{"formula": "AlNaSe4Ti", "sg": "I-4, no. 82", "xc": "HSE", "density [g/cm³]": 3.354, "mean distance to the nearest neighbour [Å]": 2.460, "lattice constant a [Å]": 6.409, "lattice constant c [Å]": 9.976, "mean distance from the Na site to its 4 nearest neighbours [Å]": 2.897}
{"formula": "GaNaTe2", "sg": "P-4m2, no. 115", "xc": "mBEEF", "volume [Å³/atom]": 34.1}
{"formula": "scheelite-type CaMoO4", "xc": "r2SCAN+rVV10", "remark": "doubtful", "hole mass (harmonic mean over directions) [m_e]": 2.101}
{"formula": "Ba2OP2Sc2", "sg": "I4/mmm, no. 139", "xc": "SCAN", "remark": "doubtful: it includes the strain energy of another functional's geometry", "formation energy [eV/atom]": -1.91}
{"formula": "Hf5Al", "sg": "P-62m", "xc": "revTPSS", "density of states within about 0.2 eV of the Fermi level [states/eV per atom]": 0.659}
{"formula": "In5B3As5Sb3", "sg": "R3m", "xc": "PET-OMAD-S (machine-learned potential)", "lowest optical phonon at the zone centre (negative if imaginary) [cm⁻¹]": 16.46}
{"formula": "Mo5Nb2", "sg": "C2/m, no. 12", "xc": "HSE", "formation energy [eV/atom]": -0.11}
{"formula": "In5Ru6Sn", "sg": "Cmmm, no. 65", "xc": "GGA-PBEsol", "volume [Å³/atom]": 16.2}
{"formula": "Mo3Se3Te5W", "sg": "P3m1, no. 156", "case": "+3% biaxial strain in the (0001) plane", "xc": "r2SCAN+rVV10", "calculated band gap [eV]": 0.00}
{"formula": "Ti5Au7", "sg": "C2/m", "xc": "PBEsol+SOC", "density of states within about 0.4 eV of the Fermi level [states/eV per atom]": 1.029, "largest spin moment on one atom [μB]": 0.448, "largest orbital moment on one atom, in size [μB]": 0.008}
{"formula": "CdMgSeTe", "sg": "Pmn21", "xc": "SCAN", "formation energy [eV/atom]": -0.92}
{"formula": "C2NiO6Pb", "sg": "R-3m, no. 166", "case": "at 7.5 GPa", "xc": "r²SCAN", "hole mass (harmonic mean over directions) [m_e]": 3.016, "largest spin moment on one atom [μB]": 1.713}
{"formula": "CoO3Sn", "sg": "R-3, no. 148", "case": "-3% uniaxial strain along [0001]", "xc": "HSE", "volume [Å³/atom]": 11.2}
{"formula": "K2Ti4O9", "sg": "C2/m", "case": "+1.2% uniaxial strain along [010]", "xc": "HSE", "volume [Å³/atom]": 13.4}
{"formula": "CaBi2TiO6", "sg": "R3", "case": "at 8 GPa", "xc": "HSE", "remark": "doubtful", "hole mass (harmonic mean over directions) [m_e]": 1.653}
{"formula": "Au5Si", "sg": "Amm2, no. 38", "xc": "r²SCAN", "density of states within about 0.2 eV of the Fermi level [states/eV per atom]": 0.288}
{"formula": "AsS", "sg": "P6_3/mmc, no. 194", "xc": "rev-vdW-DF2", "density of states within about 0.2 eV of the Fermi level [states/eV per atom]": 0.470, "mean Fermi velocity [10⁵ m/s]": 8.746, "energy relative to the C2/c structure [meV/atom]": 347.7}
{"formula": "hexagonal B2Hf", "xc": "GGA-PBEsol", "lowest optical phonon at the zone centre (negative if imaginary) [cm⁻¹]": 451.3}
{"formula": "Au2Bi2In", "sg": "P2_1/m, no. 11", "case": "+1.6% biaxial strain in the (100) plane", "xc": "GGA-PBEsol", "energy relative to the unstrained cell [meV/atom]": 3.699, "mean in-plane stress, positive in tension [GPa]": 1.422}
{"formula": "Ga4Pd2Sc", "sg": "R-3m, no. 166", "case": "+1% uniaxial strain along [11-20]", "xc": "HSE12s", "density of states within about 0.2 eV of the Fermi level [states/eV per atom]": 0.286, "energy relative to the unstrained cell [meV/atom]": 0.530, "uniaxial stress, positive in tension [GPa]": 1.038}
{"formula": "Gd3Se2F4", "sg": "I4/mmm", "xc": "r²SCAN", "remark": "doubtful: the run may have ended in a false, metastable or unconverged electronic or spin state", "magnetic moment [μB/atom]": 2.29}
{"formula": "Pt2Al", "sg": "Pnma", "xc": "r²SCAN", "lattice constant a [Å]": 5.414, "lattice constant b [Å]": 4.076, "lattice constant c [Å]": 7.941, "density [g/cm³]": 15.81, "mean distance to the nearest neighbour [Å]": 2.549, "shortest distance from Al to its first shell of neighbours [Å]": 2.543}
{"formula": "AgCu2Ru3", "sg": "P3m1, no. 156", "xc": "GGA-PBEsol", "formation energy [eV/atom]": 0.29}
{"formula": "Cd3S2Te2Zn", "sg": "R3m, no. 160", "case": "-1% biaxial strain in the (0001) plane", "xc": "GGA-PBEsol", "energy relative to the unstrained cell [meV/atom]": 1.600, "mean in-plane stress, positive in tension [GPa]": -0.928}
{"formula": "Bi2Mn6Ni", "sg": "P-62m, no. 189", "xc": "GGA-PBEsol", "remark": "not the ground state", "transverse speed of sound in a polycrystal [km/s]": 1.599, "elastic Debye temperature [K]": 211.2}
{"formula": "Cd3STe2", "sg": "P3m1, no. 156", "xc": "GGA-PBEsol", "elastic constant C44 [GPa]": 11.66, "Poisson's ratio (Hill average)": 0.363, "longitudinal speed of sound in a polycrystal [km/s]": 3.382, "transverse speed of sound in a polycrystal [km/s]": 1.568, "elastic Debye temperature [K]": 167.6}
{"formula": "FePt2Zn", "sg": "P4/mmm, no. 123", "case": "-1.2% biaxial strain in the (001) plane", "xc": "DFT-LDA", "mean in-plane stress, positive in tension [GPa]": -3.191}
{"formula": "MgPd5Al4", "sg": "P4/mmm", "case": "-1% biaxial strain in the (100) plane", "xc": "PET-OMAD-S (machine-learned potential)", "volume [Å³/atom]": 14.3}
{"formula": "AlGaNp", "sg": "P6/mmm, no. 191", "case": "+3.6% biaxial strain in the (0001) plane", "xc": "GGA-PBEsol", "density of states within about 0.4 eV of the Fermi level [states/eV per atom]": 1.541, "spin polarisation near the Fermi level [%]": 40.16, "largest spin moment on one atom [μB]": 3.295, "energy relative to the unstrained cell [meV/atom]": 24.33, "mean in-plane stress, positive in tension [GPa]": 5.874}
{"formula": "CsN2Sb", "sg": "Fd-3m, no. 227", "case": "at 2 GPa", "xc": "evGW0@r2SCAN", "calculated band gap [eV]": 2.04}
{"formula": "AlKTe2", "sg": "P4_2/m, no. 84", "case": "-3% biaxial strain in the (001) plane", "xc": "HSE", "strain normal to the (001) plane [%]": 0.735}
{"formula": "NbSe3Sr", "sg": "Pm-3m, no. 221", "xc": "MACE-MPA-0 (machine-learned potential)", "formation energy [eV/atom]": -1.05}